Simulation summary

a Se vacancy with added F near the interface of amorphous Al2O3 on monolayer WSe2, 1.6 Å into the monolayer WSe2 from interface 1 by r2SCAN+rVV10 (remark: one site in one model; includes a wider rearrangement of the stack; not checked against measurements) -> binding energy (positive if bound) relative to interstitial F 0.1 Å into the amorphous Al2O3 (Fermi level at the VBM of monolayer WSe2) 1.16 eV, binding energy (positive if bound) relative to interstitial F 0.1 Å into the amorphous Al2O3 (Fermi level at mid-gap of monolayer WSe2) 0.92 eV